Computed values

With r2SCAN, we obtain for Au2 Ba1 Ga2 Hf1 (P6̄m2) a density of states within about 0.2 eV of the Fermi energy of 0.449 states/eV per atom, an intraband plasma frequency ωp (isotropic average) of 3.251 eV, an intraband plasma energy for polarisation parallel to the basal plane of 3.739 eV, an intraband plasma energy for polarisation parallel to the c axis of 1.938 eV, an orientation-averaged ρλ product of 24.81 10⁻¹⁶ Ω m² and a ρ0λ within the basal plane of 22.21 10⁻¹⁶ Ω m².

Calculations on Nb3 Se2 Ta1 (P4mm) (biaxially strained by +3% in the (001) plane, cell otherwise fixed) with rVV10 yield a density of states within about 0.2 eV of the Fermi energy of 0.634 states/eV per atom, an energy difference ΔE with respect to the unstrained lattice of 33.86 meV per atom and an avg. in-plane stress (+ = tension) of 8.570 GPa.